Calculations on trigonal Co2Fe3Pt in P-3m1 with MACE-MPA-0 (machine-learned potential) yield a bulk modulus B0 of 212 GPa.
Calculations on monoclinic HfPtS4 in P2/m (ε_[001] = +0.8%, uniaxial) with PBE+D3(BJ) yield a harmonic mean of the directional hole effective masses of 0.604 m_e, an elastic strain energy of 0.294 meV per atom and a σ (uniaxial, tension positive) of 0.706 GPa.